Computed values

compound	theory	nearest surface W distance from adsorbate C [Å]	nearest surface W distance from adsorbate N [Å]	C–H bond distance in the adsorbate [Å]	largest C-C bond length inside the adsorbate [Å]	C–N bond distance in the adsorbate [Å]
CH3C(CH)N on W(110)	rev-vdW-DF2	2.15	2.06	1.10	1.50	1.40